First-principles data

SevenNet-0 (machine-learned potential) run on Bi2Ag2Ba (100) surface (space group P4/nmm), 9.9 Å thick film finished: surface formation energy = 0.29 J m⁻²
MACE-MPA-0 (machine-learned potential) run on RhMg2Si (10-10) surface (space group P63/mmc), 10.8 Å thick film finished: surface formation energy = 1.33 J m⁻²
optB88-vdW run on RuTaSi (010) surface (space group Pnma), 3.8 Å thick film (remark: doubtful: it includes the strain energy of another functional's geometry) finished: surface formation energy = 2.60 J m⁻²
HSE06 hybrid DFT run on TlIO4 (100) surface (space group I41/a), 8.8 Å thick film finished: surface formation energy = 0.17 J m⁻²
DFT (PBEsol) run on GaZnMg (11-20) surface (space group P-6m2), 8.7 Å thick film finished: surface formation energy = 0.91 J m⁻²
r2SCAN meta-GGA run on Pt2YCa (110) surface (space group Amm2), 10.0 Å thick film finished: surface formation energy = 0.97 J m⁻²
r2SCAN meta-GGA run on LaNa3Cl6 (11-20) surface (space group R-3), 3.5 Å thick film finished: surface formation energy = 0.21 J m⁻²
HSE06 hybrid DFT run on Sr2PtH6 (space group Cmce), (110) surface, 10.2 Å film finished: surface formation energy = 0.57 J m⁻²
optB86b-vdW run on CaSr2O3 (10-10) surface (space group P-3m1), 6.1 Å thick film (remark: doubtful: it includes the strain energy of another functional's geometry) finished: surface formation energy = 1.69 J m⁻²
HSE06 hybrid DFT run on RhSrBaO3 (100) surface (space group C2/m), 19.6 Å thick film (remark: doubtful: it includes the strain energy of another functional's geometry) finished: surface formation energy = 0.55 J m⁻²
DFT (PBEsol) run on PtIrLaSi2 (100) surface (space group P4/nmm), 6.3 Å thick film finished: surface formation energy = 1.76 J m⁻²
HSE06 hybrid DFT run on BaYCo4P4 (space group P4/mmm), (101) surface, 10.6 Å film (remark: doubtful: it includes the strain energy of another functional's geometry) finished: surface formation energy = 1.15 J m⁻²
PET-OMat-S (machine-learned potential) run on Ac2S2Te (11-20) surface (space group P-3m1), 9.7 Å thick film finished: surface formation energy = 0.58 J m⁻²
optB88-vdW run on Al2AuPtCa (100) surface (space group P4/nmm), 8.6 Å thick film (remark: doubtful: it includes the strain energy of another functional's geometry) finished: surface formation energy = 1.17 J m⁻²
DFT (PBEsol) run on Al3Au3La (010) surface (space group Pmmn), 10.6 Å thick film finished: surface formation energy = 1.44 J m⁻²
SevenNet-l3i5 (machine-learned potential) run on Pt2RhB (100) surface (space group Pmmn), 4.2 Å thick film finished: surface formation energy = 1.99 J m⁻²
HSE06 hybrid DFT run on Pd2ZrMg (110) surface (space group P4/mmm), 9.1 Å thick film (remark: doubtful: it includes the strain energy of another functional's geometry) finished: surface formation energy = 1.24 J m⁻²
HISS+SOC run on VTe4 (100) surface (space group P4/mcc), 6.4 Å thick film (remark: doubtful: it includes the strain energy of another functional's geometry) finished: surface formation energy = 0.10 J m⁻²
LAK run on ScInN2 (space group Pmma), (100) surface, 11.3 Å film (remark: doubtful: it includes the strain energy of another functional's geometry) finished: surface formation energy = 2.18 J m⁻²
DFT (PBEsol) run on PdRh4Mg5 (110) surface (space group P4/mmm), 4.4 Å thick film finished: surface formation energy = 1.54 J m⁻²
DFT (PBEsol) run on Ag2GeO3 (100) surface (space group Cmc21), 4.8 Å thick film finished: surface formation energy = 0.27 J m⁻²
DFT (PBEsol) run on Au3O4 (010) surface (space group P21/c), 13.6 Å thick film finished: surface formation energy = 0.83 J m⁻²
SCAN+rVV10 run on InNaFr2F6 (110) surface (space group Fm-3m), 12.7 Å thick film (remark: doubtful: it includes the strain energy of another functional's geometry) finished: surface formation energy = 0.46 J m⁻²
r2SCAN meta-GGA run on Mo3Nb (110) surface (space group Fm-3m), 6.7 Å thick film finished: surface formation energy = 3.05 J m⁻²